PtNiCuAl3 [R3m], Ge substituting for Ni, 1 in 4
functional: r2SCAN
substitution energy E$_{sub}$: -0.76 eV

TiNiSi$_{2}$ [#123]
functional: PBE
electronic density of states near the Fermi level (within about 0.4 eV): 0.497 states/eV per atom

Sb$_{3}$As$_{4}$P [#160]
functional: MACE-MPA-0 (machine-learned potential)
remark: doubtful: it relaxed to a cell whose proportions differ from the given one's by over 8%
C$_{44}$: 15.61 GPa
highest Γ-point phonon frequency of the simulation cell: 245.5 cm-1

HgZnTe$_{2}$(11$\bar{2}$0) slab [#160], slab thickness = 8.9 Å
functional: PBEsol
E$_{vac}$ − E$_{VBM}$: 5.09 eV

TaSi$_{3}$C$_{4}$ [#156], substitutional N impurity at the C site (site 2 of 8), doped with 12.5% nitrogen
functional: WC
electronic density of states near the Fermi level (within about 0.4 eV): 0.195 states/eV per atom

Zr2TaNb5N5 [Pmm2], Sn substituting for Nb (site 4 of 5), 1 in 10
functional: r2SCAN
electronic density of states near the Fermi level (within about 0.4 eV): 0.538 states/eV per atom

Cd3Zn2S3Se2 [R3m]
functional: PET-MAD-S 1.6+D3(BJ) (machine-learned potential)
G$_{H}$: 19.38 GPa
Young's modulus (Voigt–Reuss–Hill average): 52.54 GPa
C$_{11}$: 88.77 GPa
C$_{12}$: 44.48 GPa
C$_{13}$: 43.21 GPa
C$_{33}$: 109.0 GPa

Na$_{3}$LiF$_{4}$ [#221]
functional: PBEsol
highest Γ-point phonon frequency of the simulation cell: 331.0 cm-1

Ti$_{2}$TaPd$_{3}$Ge$_{3}$ [#38]
functional: PBEsol
cell volume per atom: 15.3 Å3/atom

CuSn$_{3}$O$_{4}$ [#99], substitutional Al impurity at the Sn site (site 1 of 3), site fraction 1/12
functional: vdW-DF
electronic density of states near the Fermi level (within about 0.4 eV): 0.116 states/eV per atom

Cd$_{2}$AsI [#160], neutral missing Cd atom (4-fold site), 28-atom supercell
functional: PBE
remark: doubtful: the moment doesn't fit the electron count, so bands are partly filled on this k-mesh
total spin magnetic moment of the cell: 0.998 μB
largest local magnetic moment (spin contribution): 0.380 μB

Ge$_{2}$Si$_{3}$ [#8], substitutional Sb impurity at the Si site (site 4 of 6), site fraction 1/18
functional: PBE
substitution energy E$_{sub}$: 1.03 eV